DFT results

compound & space group & system & functional & remark & result \\
\hline
ScAl$_3$ & Pm-3m & randomly distributed Mg_Al substitutional defects, 2.9 defects per 100 lattice sites, i.e. 4% of the Al sublattice & DFT (PBEsol) & - & density of states at the Fermi level 0.33 states/(eV atom) \\
vacuum-separated HfO$_2$ (100) slab containing 6 cation planes and constructed from the non-centrosymmetric orthorhombic structure (space group Pca2_1) & - & polar axis along c, 2 HCl adsorbed on each surface per 25 Å² cell & r2SCAN+rVV10 & not checked against measurements; the bare film is only metastable & energy change from the bare film (per HCl taken up, negative if favorable) -1.552 eV \\
adsorbate-free RuAl(110) & - & ordered monolayer of the alkyne C12H5F17 (R-C≡CH → RCC* + ½ H2, R = 1H,1H,2H,2H-perfluorodecyl) & BEEF-vdW on rev-vdW-DF2 geometries & not checked against measurements; r2SCAN+rVV10's magnetism here may be an artefact; a small difference, which magnifies errors & reaction energy per added molecule (on going from 2.28 to 2.66 per nm², negative if favourable) -3.8 eV; reaction energy per added molecule (on going from 2.66 to 3.19 per nm², negative if favourable) -2.2 eV \\
the reactant complex of the gas-phase ligand exchange Nb(CH3)Cl4 + Al(CH3)3 → Nb(CH3)2Cl3 + Al(CH3)2Cl & - & singlet & r2SCAN-D4//ωB97X-D3(BJ) & not checked against measurements & enthalpy at 298 K relative to the separated reactants -27.9 kJ/mol \\
interstitial Ir in amorphous Hf$_2$Si$_2$O$_5$N$_2$ & - & defect charge 0, energetically preferred site of each cell, arithmetic mean over cells & DD-PBE0 on r2SCAN geometries & not checked against measurements; a learned potential made the glass & solution energy (against a free Ir atom) -3.71 eV \\
unpassivated TiN(100) surface & - & reaction SiH2Cl2 → SiH2Cl* + Cl* (dissociative adsorption), surface supercell of 1.16 nm² & r2SCAN+rVV10 & not checked against measurements & adsorption energy before reaction (negative if bound) -1.80 eV \\
clean monoclinic ZrO$_2$(001) & - & ordered monolayer of the sulfonic acid C4H10O3S (R-SO3H → RSO3* + H*, R = butyl, H* on a surface anion), molecular coverage 2.48 nm⁻², 2 per periodic cell & rev-vdW-DF2 & not checked against measurements; the surface may rebuild to a lower form; includes a rearrangement of the surface & reaction energy per molecule (from the uncoated surface and the gas, negative if favourable) -3.00 eV; reaction energy per area (from the uncoated surface and the gas, negative if favourable) -7.5 eV/nm² \\
bare α-Al2O3(0001) & - & C atom (bonded to H, O and 2 C; one of 4 alike) of intact adsorbed Ti(OiPr)4, coverage 0.73 per nm² & r2SCAN ΔSCF on r2SCAN+rVV10 geometries & not checked against measurements & core-level C 1s binding-energy shift (relative to C bonded to H, O and 2 C in gaseous Ti(OiPr)4) -0.24 eV \\
vitreous GeSe & - & one N2 molecule, at one cell's bottleneck, in a ring of 11 Ge and 5 Se atoms, centred 1.8 Å from the nearest atom of the undisturbed glass, closest contact N to Se 2.88 Å & transition-state theory on r2SCAN+rVV10 & not checked against measurements; a learned potential made the glass; the top is approximate, as no saddle converged; uncertain by an order of magnitude or more; a real film may be far more permeable & log10 of the permeability in mol/(m s Pa) (that cell's, dilute gas, 25 °C) -38.3; log10 of the permeability in mol/(m s Pa) (that cell's, dilute gas, 200 °C) -29.6; log10 of the permeability in mol/(m s Pa) (that cell's, dilute gas, 400 °C) -25.1 \\
V/N co-substituted tetragonal ZrO$_2$ of space group P42/nmc, with V on 6.25% of cation sites and N on 3.12% of anion sites & - & zero pressure, one Zr$_{30}$V$_2$O$_{62}$N$_2$ SQS & r2SCAN meta-GGA & the same calculation in r2SCAN+rVV10 missed its lab check & energy relative to the polar Pca21 phase 5.7 meV per formula unit \\
solid Os(C16H20) (C16H20 has SMILES CC(C)(c1ccc[cH-]1)C(C)(C)c1ccc[cH-]1) & - & molecular crystal, space group P21/c, Z = 12 in the primitive cell, hypothetical structure based on the Ru analogue & r2SCAN+rVV10//rev-vdW-DF2 & the same calculation in rev-vdW-DF2 missed its lab check on differences between like compounds & static sublimation energy (no vibrations) 119.1 kJ/mol; sublimation enthalpy at 298 K (estimated as the static energy minus 2RT) 114.2 kJ/mol \\
AlSb (F-43m) with a substitutional beryllium concentration of 1.1×10²¹ cm⁻³ (6.25% of the aluminum sublattice) & - & periodically repeated neutral impurity, at the pure host's r2SCAN+rVV10 lattice constants, SOC not included & LAK on r2SCAN geometries & the same calculation in HSE06 missed its lab check & theoretical change in the band gap on doping (between the host-like band edges) -0.034 eV \\
C & Fd-3m & germanium–oxygen defect pair ($\mathrm{Ge_{C}}$–$\mathrm{O_{C}}$), charge +1, spin 1/2, about Cs symmetry, nucleus: C with 4 C at 1.50 to 1.55 Å, 1.5 Å from the atom with the most spin & r2SCAN on HSE06 geometries & - & net spin on the atom (in its Voronoi cell) -0.011 electrons \\
AlN(0001) with 3/4 ML of F (1 ML = one per top-layer Al atom) & - & surface Al atom (bonded to 3 N, and to Cl of the adsorbate; 1.7 Å below the adsorbate-free surface's top heavy atom) beside intact adsorbed HCl, surface coverage 1.00 nm⁻² & r2SCAN ΔSCF on r2SCAN+rVV10 geometries & its lab check passed, but had no case like this; the slab has an unscreened polarization field; the slab's own field lowers the top's lines by roughly 0.55 eV against the substrate's; its calibration, in a metal, may not carry over; at best metastable, as a reacted form is lower; a bond of the surface opens & core-level Al 2p3/2 binding energy (from the vacuum level of the adsorbate-free surface, calibrated to one measured line) 80.48 eV \\
N_O near the a-HfO$_2$/a-InGaZn$_4$O$_7$ interface & - & site in the amorphous HfO$_2$ film, 5.5 Å off interface 2, CN = 4 (Hf) & HSE06 hybrid DFT & one site in one model; includes a wider rearrangement of the stack; not converged with the cell's size; this method missed its lab check & transition level above valence band of amorphous HfO2 (+4/-1) 2.23 eV; transition level below conduction band of amorphous HfO2 (+4/-1) 3.33 eV \\
4H-SiC & - & phosphorus–titanium defect pair ($\mathrm{P_{Si}}$–$\mathrm{Ti_{Si}}$), 4H polytype, charge 0, spin 1/2, on the quasi-cubic site of Si and the quasi-cubic site of Si, about C1 symmetry, nucleus: Si with 4 C at 1.85 to 1.91 Å, 3.17 Å from the atom with the most spin & DD-PBE0 on HSE06 geometries & the isotropic part lacks core polarization & isotropic ²⁹Si hyperfine coupling a -31.1 MHz; axial ²⁹Si hyperfine coupling b (A∥ = a + 2b) -1.18 MHz \\